[r2SCAN] CrB-type ScSi: √⟨u²⟩ per Cartesian component for Sc at 298 K = 0.071 Å, √⟨u²⟩ per Cartesian component for Si at 298 K = 0.072 Å
[r2SCAN+rVV10] trigonal AlGeTe3 in #162: √⟨u²⟩ per Cartesian component for Al at 298 K = 0.124 Å, √⟨u²⟩ per Cartesian component for Ge at 298 K = 0.113 Å, √⟨u²⟩ per Cartesian component for Te at 298 K = 0.114 Å
[r2SCAN] Mg2ZnSe2S in Cmc21: √⟨u²⟩ per Cartesian component for Mg at 298 K = 0.119 Å, √⟨u²⟩ per Cartesian component for Zn at 298 K = 0.115 Å, √⟨u²⟩ per Cartesian component for Se at 298 K = 0.108 Å, √⟨u²⟩ per Cartesian component for S at 298 K = 0.103 Å
[r2SCAN+U] trigonal BiCoSeO6 in #163: √⟨u²⟩ per Cartesian component for Bi at 298 K = 0.076 Å, √⟨u²⟩ per Cartesian component for Co at 298 K = 0.057 Å, √⟨u²⟩ per Cartesian component for Se at 298 K = 0.056 Å, √⟨u²⟩ per Cartesian component for O at 298 K = 0.079 Å
[r2SCAN] tetragonal Ag2MgSiS4 in #82: √⟨u²⟩ per Cartesian component for Ag at 298 K = 0.176 Å, √⟨u²⟩ per Cartesian component for Mg at 298 K = 0.125 Å, √⟨u²⟩ per Cartesian component for Si at 298 K = 0.100 Å, √⟨u²⟩ per Cartesian component for S at 298 K = 0.121 Å
[r2SCAN] orthorhombic Ba2ScGaO5 in #74: √⟨u²⟩ per Cartesian component for Ba at 298 K = 0.080 Å, √⟨u²⟩ per Cartesian component for Sc at 298 K = 0.071 Å, √⟨u²⟩ per Cartesian component for Ga at 298 K = 0.065 Å, √⟨u²⟩ per Cartesian component for O at 298 K = 0.096 Å
[r2SCAN+U] tetragonal Sr2NiRhO6 in #87: √⟨u²⟩ per Cartesian component for Sr at 298 K = 0.089 Å, √⟨u²⟩ per Cartesian component for Ni at 298 K = 0.066 Å, √⟨u²⟩ per Cartesian component for Rh at 298 K = 0.058 Å, √⟨u²⟩ per Cartesian component for O at 298 K = 0.099 Å
[r2SCAN] GdP in Fm-3m: √⟨u²⟩ per Cartesian component for Gd at 298 K = 0.075 Å, √⟨u²⟩ per Cartesian component for P at 298 K = 0.078 Å
[r2SCAN] Co23B6 in Fm-3m: √⟨u²⟩ per Cartesian component for Co at 298 K = 0.069 Å, √⟨u²⟩ per Cartesian component for B at 298 K = 0.074 Å
[r2SCAN] tetragonal Rb2PtH4 in #136: √⟨u²⟩ per Cartesian component for Rb at 298 K = 0.170 Å, √⟨u²⟩ per Cartesian component for Pt at 298 K = 0.145 Å, √⟨u²⟩ per Cartesian component for H at 298 K = 0.216 Å
[r2SCAN+U] monoclinic Ca2HfMoO6 in #14: √⟨u²⟩ per Cartesian component for Ca at 298 K = 0.083 Å, √⟨u²⟩ per Cartesian component for Hf at 298 K = 0.056 Å, √⟨u²⟩ per Cartesian component for Mo at 298 K = 0.053 Å, √⟨u²⟩ per Cartesian component for O at 298 K = 0.081 Å
[r2SCAN+rVV10] rhombohedral Ba8Te4Se3S in #166: √⟨u²⟩ per Cartesian component for Ba at 298 K = 0.109 Å, √⟨u²⟩ per Cartesian component for Te at 298 K = 0.110 Å, √⟨u²⟩ per Cartesian component for Se at 298 K = 0.110 Å, √⟨u²⟩ per Cartesian component for S at 298 K = 0.116 Å
[r2SCAN] tetragonal SrAgSeF in #129: √⟨u²⟩ per Cartesian component for Ag at 298 K = 0.146 Å, √⟨u²⟩ per Cartesian component for Sr at 298 K = 0.096 Å, √⟨u²⟩ per Cartesian component for Se at 298 K = 0.100 Å, √⟨u²⟩ per Cartesian component for F at 298 K = 0.105 Å
[r2SCAN] cubic La5Ru3Al2 in #199: √⟨u²⟩ per Cartesian component for La at 298 K = 0.107 Å, √⟨u²⟩ per Cartesian component for Ru at 298 K = 0.115 Å, √⟨u²⟩ per Cartesian component for Al at 298 K = 0.100 Å
[r2SCAN] Cu2MnAlSe4 in I-4: √⟨u²⟩ per Cartesian component for Cu at 298 K = 0.129 Å, √⟨u²⟩ per Cartesian component for Mn at 298 K = 0.118 Å, √⟨u²⟩ per Cartesian component for Al at 298 K = 0.109 Å, √⟨u²⟩ per Cartesian component for Se at 298 K = 0.108 Å
[r2SCAN] rhombohedral CdZn4Se5 in #160: √⟨u²⟩ per Cartesian component for Cd at 298 K = 0.139 Å, √⟨u²⟩ per Cartesian component for Zn at 298 K = 0.116 Å, √⟨u²⟩ per Cartesian component for Se at 298 K = 0.104 Å
[r2SCAN] hexagonal GdFe4B in #191: √⟨u²⟩ per Cartesian component for Gd at 298 K = 0.070 Å, √⟨u²⟩ per Cartesian component for Fe at 298 K = 0.066 Å, √⟨u²⟩ per Cartesian component for B at 298 K = 0.075 Å
[r2SCAN] Mg2ZnO3 in P-3m1: √⟨u²⟩ per Cartesian component for Mg at 298 K = 0.065 Å, √⟨u²⟩ per Cartesian component for Zn at 298 K = 0.071 Å, √⟨u²⟩ per Cartesian component for O at 298 K = 0.067 Å
[r2SCAN] cubic Co3MnTe4 in #215: √⟨u²⟩ per Cartesian component for Co at 298 K = 0.118 Å, √⟨u²⟩ per Cartesian component for Mn at 298 K = 0.113 Å, √⟨u²⟩ per Cartesian component for Te at 298 K = 0.115 Å
[r2SCAN] LiInW2O8 in C2/c: √⟨u²⟩ per Cartesian component for Li at 298 K = 0.143 Å, √⟨u²⟩ per Cartesian component for In at 298 K = 0.074 Å, √⟨u²⟩ per Cartesian component for W at 298 K = 0.068 Å, √⟨u²⟩ per Cartesian component for O at 298 K = 0.086 Å
[r2SCAN+rVV10] hexagonal AgI in #186: √⟨u²⟩ per Cartesian component for Ag at 298 K = 0.204 Å, √⟨u²⟩ per Cartesian component for I at 298 K = 0.176 Å
[r2SCAN] tetragonal HfTi2Ni4Sb4 in #121: √⟨u²⟩ per Cartesian component for Hf at 298 K = 0.061 Å, √⟨u²⟩ per Cartesian component for Ti at 298 K = 0.068 Å, √⟨u²⟩ per Cartesian component for Ni at 298 K = 0.070 Å, √⟨u²⟩ per Cartesian component for Sb at 298 K = 0.068 Å
[r2SCAN+U] rhombohedral MgFeO3 in #148: √⟨u²⟩ per Cartesian component for Mg at 298 K = 0.073 Å, √⟨u²⟩ per Cartesian component for Fe at 298 K = 0.059 Å, √⟨u²⟩ per Cartesian component for O at 298 K = 0.072 Å
[r2SCAN] orthorhombic LaInS3 in #62: √⟨u²⟩ per Cartesian component for La at 298 K = 0.090 Å, √⟨u²⟩ per Cartesian component for In at 298 K = 0.092 Å, √⟨u²⟩ per Cartesian component for S at 298 K = 0.090 Å
[r2SCAN+rVV10] monoclinic KNdSiS4 in #4: √⟨u²⟩ per Cartesian component for K at 298 K = 0.159 Å, √⟨u²⟩ per Cartesian component for Nd at 298 K = 0.107 Å, √⟨u²⟩ per Cartesian component for Si at 298 K = 0.103 Å, √⟨u²⟩ per Cartesian component for S at 298 K = 0.117 Å
[r2SCAN+rVV10] 2H-NbS2: √⟨u²⟩ per Cartesian component for Nb at 298 K = 0.078 Å, √⟨u²⟩ per Cartesian component for S at 298 K = 0.085 Å
[r2SCAN+U] K2NiF6 in Fm-3m: √⟨u²⟩ per Cartesian component for K at 298 K = 0.138 Å, √⟨u²⟩ per Cartesian component for Ni at 298 K = 0.111 Å, √⟨u²⟩ per Cartesian component for F at 298 K = 0.147 Å
[r2SCAN+U] MgVO2 in Fd-3m: √⟨u²⟩ per Cartesian component for Mg at 298 K = 0.064 Å, √⟨u²⟩ per Cartesian component for V at 298 K = 0.057 Å, √⟨u²⟩ per Cartesian component for O at 298 K = 0.065 Å
[r2SCAN] monoclinic K3EuV2O8 in #11: √⟨u²⟩ per Cartesian component for K at 298 K = 0.139 Å, √⟨u²⟩ per Cartesian component for Eu at 298 K = 0.091 Å, √⟨u²⟩ per Cartesian component for V at 298 K = 0.085 Å, √⟨u²⟩ per Cartesian component for O at 298 K = 0.139 Å
[r2SCAN] rhombohedral Sr7Y6SF30 in #148: √⟨u²⟩ per Cartesian component for Sr at 298 K = 0.106 Å, √⟨u²⟩ per Cartesian component for Y at 298 K = 0.070 Å, √⟨u²⟩ per Cartesian component for S at 298 K = 0.088 Å, √⟨u²⟩ per Cartesian component for F at 298 K = 0.109 Å
[r2SCAN] monoclinic FeAsP in #14: √⟨u²⟩ per Cartesian component for Fe at 298 K = 0.050 Å, √⟨u²⟩ per Cartesian component for As at 298 K = 0.056 Å, √⟨u²⟩ per Cartesian component for P at 298 K = 0.058 Å
[r2SCAN] tetragonal Hf2Ge in #140: √⟨u²⟩ per Cartesian component for Hf at 298 K = 0.060 Å, √⟨u²⟩ per Cartesian component for Ge at 298 K = 0.062 Å